Calculated properties

When ordered Rb$_{0.5}$K$_{0.5}$N$_3$ (I422, #97) is calculated with r²SCAN shifted to the HSE06 gap, the refractive index at 589 nm (across c) is 1.89 and the refractive index at 589 nm (along c) is 1.46.
When BaSr$_2$Ge$_3$O$_9$ (P$\bar{1}$) is calculated with hybrid DFT (HSE06), the calculated least direct gap is 5.09 eV and the calculated band gap with spin-orbit coupling is 5.10 eV.
We ran r²SCAN+rVV10 on C$_{10}$H$_{10}$Cl$_4$I$_2$N$_2$O$_2$U (C2/m) and found that its nearest neighbours (N–H) is 1.03 Å, its nearest neighbours (H–C) is 1.08 Å, its nearest neighbours (C–C) is 1.38 Å, its nearest neighbours (U–O) is 1.78 Å, its nearest neighbours (C–I) is 2.08 Å and its nearest neighbours (H–Cl) is 2.41 Å.
We ran r²SCAN+rVV10 shifted to the HSE06 gap on Hg4CdAs2I4 (P21) and found that its refractive index at 589 nm (at 17° from a) is 2.91, its refractive index at 589 nm (along b) is 2.95 and its refractive index at 589 nm (at 42° from c) is 3.02.
We ran DFT (r2SCAN) on Y$_2$In$_3$ (Fdd2) and found that its colour CIELAB (L*) is 77, its colour CIELAB (a*) is 3, its colour CIELAB (b*) is 4 and its colour CIELAB (C*) is 5.
We ran DFT (r2SCAN) on CaAgAs (P6$_3$/mmc) and found that its nearest neighbours (Ag–As) is 2.57 Å and its nearest neighbours (Ca–Ag) is 3.23 Å.
We ran r²SCAN+rVV10 on Cs$_3$La$_2$Br$_9$ (R$\bar{3}$c) and found that its mean Bader basin volume (Cs) is 40.5 Å³, its mean Bader basin volume (La) is 21.9 Å³ and its mean Bader basin volume (Br) is 41.3 Å³.
When Rb$_2$LiYbF$_6$ (Fm$\bar{3}$m) is calculated with DFT (r2SCAN), the field gradient's asymmetry (F) is 0.09.
We ran DFT (r2SCAN) on AuIn5S8 (F-43m) and found that its field gradient Vzz (Au) is 0.00 ×10²¹ V/m².
When AcSeCl (Pnma) is calculated with r²SCAN+rVV10, the band centre from the valence band top (filled shells, Cl 3p) is -4.01 eV.
We ran DFT (r2SCAN) on HfGeS (I4/mmm) and found that its states at the Fermi level per eV per atom of its element (Hf 5d) is 0.42, its states at the Fermi level per eV per atom of its element (Ge 4s) is 0.058, its states at the Fermi level per eV per atom of its element (Ge 4p) is 0.14 and its states at the Fermi level per eV per atom of its element (S 3p) is 0.061.
When MgCoSnO4 (Imma) is calculated with r²SCAN+U, the elastic constant (C44) is 88.2 GPa, the elastic constant (C55) is 75.7 GPa and the elastic constant (C66) is 44.2 GPa.
We ran DFT (r2SCAN) on Pr$_2$Mo$_4$O$_{15}$ (P$\bar{1}$) and found that its elastic constant (C24) is 2.3 GPa, its elastic constant (C25) is 3.4 GPa, its elastic constant (C26) is -4.6 GPa, its elastic constant (C34) is 4.9 GPa, its elastic constant (C35) is -0.7 GPa and its elastic constant (C36) is -4.5 GPa.
We ran r²SCAN+rVV10 on Mg$_2$Al$_2$Po$_5$ (P$\bar{3}$m1) and found that its bulk over shear modulus is 1.98, its longitudinal sound speed is 2.77 km/s, its transverse sound speed is 1.52 km/s, its mean sound speed is 1.70 km/s, its Debye temperature is 158 K and its minimum lattice thermal conductivity is 0.32 W/(m K).
When CaSc$_2$Se$_4$ (Cmcm) is calculated with DFT (r2SCAN), the electron density of states mass is 0.78 m_e, the effective density of conduction states at 300 K is 1.7e+19 per cm³, the distance to the next conduction band is 0.06 eV, the hole mass is 0.63 m_e, the hole density of states mass is 0.72 m_e and the effective density of valence states at 300 K is 1.5e+19 per cm³.
We ran DFT (r2SCAN) on CdGaIO$_6$ (P$\bar{3}$1c) and found that its electrons per atom (filled shells, Cd 4d) is 9.9, its band centre from the valence band top (filled shells, Cd 4d) is -5.68 eV, its electrons per atom (filled shells, Ga 4s) is 0.5, its band centre from the valence band top (filled shells, Ga 4s) is -5.86 eV, its electrons per atom (filled shells, Ga 4p) is 0.7 and its band centre from the valence band top (filled shells, Ga 4p) is -3.84 eV.